Computed values

formula	symmetry	case	theory	remark	result
rhombohedral ordered BiSbS1.5Te1.5	R3m	+2% biaxial strain in the (001) plane	r2SCAN+D3(BJ)	-	hole mass (harmonic mean over directions) 0.543 m_e
monoclinic LaPb2TaO6	C2/m	+2.4% biaxial strain in the (001) plane	DFT-PBE	-	hole mass (harmonic mean over directions) 0.851 m_e
cubic lead hafnate	Pm-3m	-	rev-vdW-DF2	doubtful	hole mass (harmonic mean over directions) 1.835 m_e
monoclinic BaSc2ZrO6	P2_1/c	-	DFT-PBE	-	hole mass (harmonic mean over directions) 2.723 m_e
monoclinic Pb6SSe2Te3	C2/m	-	DFT-PBEsol	doubtful	hole mass (harmonic mean over directions) 0.104 m_e
orthorhombic Pb2BiNbO6	Pmm2	-	DFT-PBEsol	doubtful	hole mass (harmonic mean over directions) 1.493 m_e
Li3SbS4	I-43m	-	rSCAN	-	hole mass (harmonic mean over directions) 0.764 m_e
triclinic LiGaMo2O8	P-1	-	DFT-r2SCAN	doubtful: two programs disagree under PBEsol	hole mass (harmonic mean over directions) 6.144 m_e
Be4I5Br3	P1	-	r2SCAN+D3(BJ)	-	hole mass (harmonic mean over directions) 2.925 m_e
orthorhombic ZrGe3O8	C222	-2% biaxial strain in the (100) plane	DFT-PBEsol	-	hole mass (harmonic mean over directions) 2.342 m_e; energy relative to the unstrained cell 7.299 meV/atom; mean in-plane stress, positive in tension -4.925 GPa
trigonal ordered In0.25Ga0.25Al0.5P	P3m1	-	DFT-PBEsol	-	hole mass (harmonic mean over directions) 0.321 m_e
rock-salt lithium chloride	-	+0.8% biaxial strain in the (110) plane	DFT-PBE	doubtful	hole mass (harmonic mean over directions) 1.182 m_e